DFT results

formula  case  functional  remark  C_Q(¹¹⁵In) [MHz]
glassy InGaZnO4  In atom (bonded to 6 O; 3.85 Å from the defect) at an O vacancy (charge +2; the missing O was bonded to 3 In and 1 Zn; nearest metals In at 2.2 Å, Zn at 2.3 Å, In at 2.4 Å, In at 2.6 Å and Ga at 3.1 Å)  HSE06 on r²SCAN geometries  such values missed their lab check, which had only other elements; a learned potential made the glass  320